| Compound | System | Method | Remark | Result |
|---|---|---|---|---|
| gas-phase silylation reaction MoCl5 + SiH2Cl2 → Mo(SiHCl2)Cl4 + HCl | - | ωB97M-V//ωB97X-D3(BJ) (ωB97X-V for some structures) | - | transmission coefficient κ (Eckart tunneling, highest TS, 100 °C) 1.3; transmission coefficient κ (Eckart tunneling, highest TS, 200 °C) 1.2; transmission coefficient κ (Eckart tunneling, highest TS, 300 °C) 1.1; transmission coefficient κ (Eckart tunneling, highest TS, 400 °C) 1.1 |
| the gas-phase oxidative addition Ir(CH2CHCH2)(CO)3 + Si2H6 → Ir(CH2CHCH2)(SiH3)2(CO)3 | - | ωB97M-V//ωB97X-D3(BJ) | - | transmission coefficient κ (Eckart tunneling, highest TS, 100 °C) 1; transmission coefficient κ (Eckart tunneling, highest TS, 200 °C) 1; transmission coefficient κ (Eckart tunneling, highest TS, 300 °C) 1; transmission coefficient κ (Eckart tunneling, highest TS, 400 °C) 1 |
| gas-phase insertion TiCpCl3 + SiCl2 → Ti(SiCl3)CpCl2 | - | ωB97M-V//ωB97X-D3(BJ) | - | transmission coefficient κ (Eckart tunneling, highest TS, 100 °C) 1; transmission coefficient κ (Eckart tunneling, highest TS, 200 °C) 1; transmission coefficient κ (Eckart tunneling, highest TS, 300 °C) 1; transmission coefficient κ (Eckart tunneling, highest TS, 400 °C) 1 |
| the gas-phase ligand exchange Ru(dmpd)2 + Al(CH3)3 → Ru(dmpd)(CH3) + Al(dmpd)(CH3)2 | dmpd: 2,4-dimethylpentadienyl | ωB97M-V//ωB97X-D3(BJ) | - | transmission coefficient κ (Eckart tunneling, highest TS, 100 °C) 1; transmission coefficient κ (Eckart tunneling, highest TS, 200 °C) 1; transmission coefficient κ (Eckart tunneling, highest TS, 300 °C) 1; transmission coefficient κ (Eckart tunneling, highest TS, 400 °C) 1 |
| gas-phase protolysis Rh(C2H4)2Cp + HI → Rh(C2H4)2I + CpH | - | ωB97M-V//ωB97X-D3(BJ) | - | transmission coefficient κ (Eckart tunneling, highest TS, 100 °C) 1.1; transmission coefficient κ (Eckart tunneling, highest TS, 200 °C) 1; transmission coefficient κ (Eckart tunneling, highest TS, 300 °C) 1; transmission coefficient κ (Eckart tunneling, highest TS, 400 °C) 1 |
| the gas-phase ligand exchange Ru(EtCp)2 + AlCl3 → Ru(EtCp)Cl + Al(EtCp)Cl2 | - | ωB97M-V//ωB97X-D3(BJ) | - | transmission coefficient κ (Eckart tunneling, highest TS, 100 °C) 1; transmission coefficient κ (Eckart tunneling, highest TS, 200 °C) 1; transmission coefficient κ (Eckart tunneling, highest TS, 300 °C) 1; transmission coefficient κ (Eckart tunneling, highest TS, 400 °C) 1 |
| gas-phase oxidative addition Mo(CH2CHCH2)Cp(CO) + CH3CH2I → Mo(CH2CHCH2)(C2H5)CpI(CO) | - | ωB97M-V//ωB97X-D3(BJ) | - | transmission coefficient κ (Eckart tunneling, highest TS, 100 °C) 1.2; transmission coefficient κ (Eckart tunneling, highest TS, 200 °C) 1.1; transmission coefficient κ (Eckart tunneling, highest TS, 300 °C) 1.1; transmission coefficient κ (Eckart tunneling, highest TS, 400 °C) 1 |
| the gas-phase reaction Al(CH3CH(CH3)O)(CH3)2 + cyclo[CH2SiH2CH2SiH2] → Al(CH2SiH2CH2SiH2OCH(CH3)2)(CH3)2 | second reactant: a molecular model of a carbosilane ring of two Si; surface modeled: a low-k organosilicate | ωB97M-V//ωB97X-D3(BJ) | another of the model's groups binds in the highest saddle, which may lie too low | transmission coefficient κ (Eckart tunneling, highest TS, 100 °C) 1; transmission coefficient κ (Eckart tunneling, highest TS, 200 °C) 1; transmission coefficient κ (Eckart tunneling, highest TS, 300 °C) 1; transmission coefficient κ (Eckart tunneling, highest TS, 400 °C) 1 |
| gas-phase reaction between SiH3N(CH3)2 and SiF2 yielding the insertion product CH3N(CH3)SiH2SiHF2 | - | ωB97M-V//ωB97X-D3(BJ) | - | transmission coefficient κ (Eckart tunneling, highest TS, 100 °C) 1.1; transmission coefficient κ (Eckart tunneling, highest TS, 200 °C) 1.1; transmission coefficient κ (Eckart tunneling, highest TS, 300 °C) 1; transmission coefficient κ (Eckart tunneling, highest TS, 400 °C) 1 |
| gas-phase protolysis MoH2Cp2 + N2H4 → MoH(NH2NH)Cp2 + H2 | - | ωB97M-V//ωB97X-D3(BJ) | - | transmission coefficient κ (Eckart tunneling, highest TS, 100 °C) 1.1; transmission coefficient κ (Eckart tunneling, highest TS, 200 °C) 1.1; transmission coefficient κ (Eckart tunneling, highest TS, 300 °C) 1; transmission coefficient κ (Eckart tunneling, highest TS, 400 °C) 1 |
| gas-phase formation of Ir(NH2NH)(CO)3 and CH3CHCH2 from Ir(CH2CHCH2)(CO)3 and N2H4 by protonolysis | - | ωB97M-V//ωB97X-D3(BJ) | - | transmission coefficient κ (Eckart tunneling, highest TS, 100 °C) 3.8; transmission coefficient κ (Eckart tunneling, highest TS, 200 °C) 2.2; transmission coefficient κ (Eckart tunneling, highest TS, 300 °C) 1.7; transmission coefficient κ (Eckart tunneling, highest TS, 400 °C) 1.5 |
| the gas-phase silylation Ga(CH3)3 + SiH2Cl2 → Ga(SiHCl2)(CH3)2 + CH4 | - | ωB97M-V//ωB97X-D3(BJ) | - | transmission coefficient κ (Eckart tunneling, highest TS, 100 °C) 4.5; transmission coefficient κ (Eckart tunneling, highest TS, 200 °C) 2.3; transmission coefficient κ (Eckart tunneling, highest TS, 300 °C) 1.7; transmission coefficient κ (Eckart tunneling, highest TS, 400 °C) 1.5 |
| gas-phase reaction HfCpCl3 + Si(OH)(CH3)(OSiH3)2 → Hf(OSi(CH3)(OSiH3)2)CpCl2 + HCl | second reactant: a molecular model of a silanol beside a methyl; surface modeled: a low-k organosilicate | ωB97M-V//ωB97X-D3(BJ) | - | transmission coefficient κ (Eckart tunneling, highest TS, 100 °C) 1; transmission coefficient κ (Eckart tunneling, highest TS, 200 °C) 1; transmission coefficient κ (Eckart tunneling, highest TS, 300 °C) 1; transmission coefficient κ (Eckart tunneling, highest TS, 400 °C) 1 |
| gas-phase formation of MoClF5 and HF from MoF6 and HCl by protonolysis | - | ωB97M-V//ωB97X-D3(BJ) | - | transmission coefficient κ (Eckart tunneling, highest TS, 100 °C) 1.2; transmission coefficient κ (Eckart tunneling, highest TS, 200 °C) 1.1; transmission coefficient κ (Eckart tunneling, highest TS, 300 °C) 1.1; transmission coefficient κ (Eckart tunneling, highest TS, 400 °C) 1.1 |
| the gas-phase protolysis ScCl3 + HCOOH → Sc(HCOO)Cl2 + HCl | - | ωB97M-V//ωB97X-D3(BJ) | - | transmission coefficient κ (Eckart tunneling, highest TS, 100 °C) 1; transmission coefficient κ (Eckart tunneling, highest TS, 200 °C) 1; transmission coefficient κ (Eckart tunneling, highest TS, 300 °C) 1; transmission coefficient κ (Eckart tunneling, highest TS, 400 °C) 1 |
| ligand redistribution ReCl5(g) + Si2H6(g) → ReHCl4(g) + SiH3SiH2Cl(g) | - | ωB97M-V//ωB97X-D3(BJ) | - | transmission coefficient κ (Eckart tunneling, highest TS, 100 °C) 1; transmission coefficient κ (Eckart tunneling, highest TS, 200 °C) 1; transmission coefficient κ (Eckart tunneling, highest TS, 300 °C) 1; transmission coefficient κ (Eckart tunneling, highest TS, 400 °C) 1 |
| gas-phase reaction MoO2Br2 + Si(OSiH3)3 → MoO2Br + SiBr(OSiH3)3 | second reactant: a molecular model of an E′ centre, which is a threefold Si with an unpaired electron; surface modeled: silica | ωB97M-V//ωB97X-D3(BJ) | - | transmission coefficient κ (Eckart tunneling, highest TS, 100 °C) 1; transmission coefficient κ (Eckart tunneling, highest TS, 200 °C) 1; transmission coefficient κ (Eckart tunneling, highest TS, 300 °C) 1; transmission coefficient κ (Eckart tunneling, highest TS, 400 °C) 1 |
| gas-phase ligand exchange Rh(CH2CHCHCH2)Cp + AlCl3 → Rh(CH2CHCHCH2)Cl + AlCpCl2 | - | ωB97M-V//ωB97X-D3(BJ) | - | transmission coefficient κ (Eckart tunneling, highest TS, 100 °C) 1; transmission coefficient κ (Eckart tunneling, highest TS, 200 °C) 1; transmission coefficient κ (Eckart tunneling, highest TS, 300 °C) 1; transmission coefficient κ (Eckart tunneling, highest TS, 400 °C) 1 |
| the gas-phase abstraction SiH2Cl2 + H → SiH2Cl + HCl | - | ωB97M-V//ωB97X-D3(BJ) | - | transmission coefficient κ (Eckart tunneling, highest TS, 100 °C) 1; transmission coefficient κ (Eckart tunneling, highest TS, 200 °C) 1; transmission coefficient κ (Eckart tunneling, highest TS, 300 °C) 1; transmission coefficient κ (Eckart tunneling, highest TS, 400 °C) 1 |
| the gas-phase reaction WF6 + Si(OSiH3)3 → WF5 + SiF(OSiH3)3 | second reactant: a molecular model of an E′ centre, which is a threefold Si with an unpaired electron; surface modeled: silica | ωB97M-V//ωB97X-D3(BJ) | - | transmission coefficient κ (Eckart tunneling, highest TS, 100 °C) 1; transmission coefficient κ (Eckart tunneling, highest TS, 200 °C) 1; transmission coefficient κ (Eckart tunneling, highest TS, 300 °C) 1; transmission coefficient κ (Eckart tunneling, highest TS, 400 °C) 1 |
| gas-phase reaction NH3 + cyclo[OSiH2OSiH2OSiH2OSiH2] → NH2SiH2OSiH2OSiH2OSiH2OH | second reactant: a molecular model of a siloxane ring of four Si; surface modeled: silica | ωB97M-V//ωB97X-D3(BJ) | - | transmission coefficient κ (Eckart tunneling, highest TS, 100 °C) 1; transmission coefficient κ (Eckart tunneling, highest TS, 200 °C) 1; transmission coefficient κ (Eckart tunneling, highest TS, 300 °C) 1; transmission coefficient κ (Eckart tunneling, highest TS, 400 °C) 1 |
| gas-phase CH4 activation by CuCl through oxidative addition to yield CuH(CH3)Cl | - | ωB97M-V//ωB97X-D3(BJ) | - | Eckart tunneling coefficient at the highest-lying TS of the triplet channel at 100 °C 4.2; Eckart tunneling coefficient at the highest-lying TS of the triplet channel at 200 °C 2.2; Eckart tunneling coefficient at the highest-lying TS of the triplet channel at 300 °C 1.7; Eckart tunneling coefficient at the highest-lying TS of the triplet channel at 400 °C 1.5 |
| SiH3N(CH3)2 + Al(CH3)3 → SiH2(CH3)(N(CH3)2) + AlH(CH3)2 (ligand exchange, gas phase) | - | ωB97M-V//ωB97X-D3(BJ) | - | transmission coefficient κ (Eckart tunneling, highest TS, 100 °C) 1; transmission coefficient κ (Eckart tunneling, highest TS, 200 °C) 1; transmission coefficient κ (Eckart tunneling, highest TS, 300 °C) 1; transmission coefficient κ (Eckart tunneling, highest TS, 400 °C) 1 |
| gas-phase reaction Hf(CH3)2Cp2 + SiF(OSiH3)3 → Hf(CH3)Cp2F + Si(CH3)(OSiH3)3 | second reactant: a molecular model of a fluoride; surface modeled: silica | ωB97M-V//ωB97X-D3(BJ) | - | transmission coefficient κ (Eckart tunneling, highest TS, 100 °C) 1; transmission coefficient κ (Eckart tunneling, highest TS, 200 °C) 1; transmission coefficient κ (Eckart tunneling, highest TS, 300 °C) 1; transmission coefficient κ (Eckart tunneling, highest TS, 400 °C) 1 |
| protonolysis reaction WCl6 + (CH3)2NNH2 → W(CH3N(CH3)NH)Cl5 + HCl in the gas phase | - | ωB97M-V//ωB97X-D3(BJ) | - | transmission coefficient κ (Eckart tunneling, highest TS, 100 °C) 1; transmission coefficient κ (Eckart tunneling, highest TS, 200 °C) 1; transmission coefficient κ (Eckart tunneling, highest TS, 300 °C) 1; transmission coefficient κ (Eckart tunneling, highest TS, 400 °C) 1 |
| gas-phase reaction MoO2Br2 + SiH3OH → MoO2(OSiH3)Br + HBr | second reactant: a molecular model of a lone silanol, in its smallest model; surface modeled: silica | ωB97M-V//ωB97X-D3(BJ) | - | transmission coefficient κ (Eckart tunneling, highest TS, 100 °C) 1.5; transmission coefficient κ (Eckart tunneling, highest TS, 200 °C) 1.3; transmission coefficient κ (Eckart tunneling, highest TS, 300 °C) 1.2; transmission coefficient κ (Eckart tunneling, highest TS, 400 °C) 1.1 |
| the gas-phase abstraction Ru(Me-amd)2(CO)2 + H → Ru(CH3NC(CH2)NCH3)(Me-amd)(CO)2 + H2 | Me-amd: N,N'-dimethylacetamidinate | ωB97M-V//ωB97X-D3(BJ) | - | transmission coefficient κ (Eckart tunneling, highest TS, 100 °C) 4.6; transmission coefficient κ (Eckart tunneling, highest TS, 200 °C) 2.5; transmission coefficient κ (Eckart tunneling, highest TS, 300 °C) 1.9; transmission coefficient κ (Eckart tunneling, highest TS, 400 °C) 1.6 |
| gas-phase reaction HfCpCl3 + SiH3OH → Hf(OSiH3)CpCl2 + HCl | second reactant: a molecular model of a lone silanol, in its smallest model; surface modeled: silica | ωB97M-V//ωB97X-D3(BJ) | - | transmission coefficient κ (Eckart tunneling, highest TS, 100 °C) 1; transmission coefficient κ (Eckart tunneling, highest TS, 200 °C) 1; transmission coefficient κ (Eckart tunneling, highest TS, 300 °C) 1; transmission coefficient κ (Eckart tunneling, highest TS, 400 °C) 1 |
| the gas-phase addition WOCl4 + SiH4 → WH(SiH3O)Cl4 | - | ωB97M-V//ωB97X-D3(BJ) | - | transmission coefficient κ (Eckart tunneling, highest TS, 100 °C) 1.1; transmission coefficient κ (Eckart tunneling, highest TS, 200 °C) 1; transmission coefficient κ (Eckart tunneling, highest TS, 300 °C) 1; transmission coefficient κ (Eckart tunneling, highest TS, 400 °C) 1 |
| the gas-phase reaction Hf(CH3O)3Cp + Si(OH)(NH2)3 → Hf(OSi(NH2)3)(CH3O)2Cp + CH3OH | second reactant: a molecular model of a silanol on nitride; surface modeled: silicon nitride | ωB97M-V//ωB97X-D3(BJ) | - | transmission coefficient κ (Eckart tunneling, highest TS, 100 °C) 1; transmission coefficient κ (Eckart tunneling, highest TS, 200 °C) 1; transmission coefficient κ (Eckart tunneling, highest TS, 300 °C) 1; transmission coefficient κ (Eckart tunneling, highest TS, 400 °C) 1 |
| gas-phase reaction HF + Si(OCH3)(OSiH3)3 → CH3OH + SiF(OSiH3)3 | second reactant: a molecular model of a methoxy group; surface modeled: silica | ωB97M-V//ωB97X-D3(BJ) | - | transmission coefficient κ (Eckart tunneling, highest TS, 100 °C) 1.1; transmission coefficient κ (Eckart tunneling, highest TS, 200 °C) 1.1; transmission coefficient κ (Eckart tunneling, highest TS, 300 °C) 1; transmission coefficient κ (Eckart tunneling, highest TS, 400 °C) 1 |
| gas-phase ligand exchange Pt(MeCp)(CH3)3 + Al(CH3)2Cl → Pt(MeCp)(CH3)2Cl + Al(CH3)3 | - | ωB97M-V//ωB97X-D3(BJ) | - | transmission coefficient κ (Eckart tunneling, highest TS, 100 °C) 1; transmission coefficient κ (Eckart tunneling, highest TS, 200 °C) 1; transmission coefficient κ (Eckart tunneling, highest TS, 300 °C) 1; transmission coefficient κ (Eckart tunneling, highest TS, 400 °C) 1 |